Calculated properties

Crystal, System, Method, Remark, "Zn 1s binding energy shift without final-state effects, relative to the Zn average in the defect-free film [eV]", Change in the atom's initial-state Zn 1s binding energy on introducing the defect [eV]
amorphous Ga-Zn mixed oxide with a molar Ga-to-Zn ratio of 1:5, "Zn atom (bonded to 4 O; 2.73 Å from the defect) at interstitial H (charge +1; as a hydroxyl; nearest metals Zn at 2.4 Å, Zn at 2.4 Å, Zn at 2.5 Å, Zn at 2.5 Å and Zn at 2.7 Å)", r2SCAN, "not checked against measurements; a learned potential made the glass; without the cell's charged background, about 0.2 eV higher per unit of positive charge; with the core hole its sign may differ", -0.13, 0.14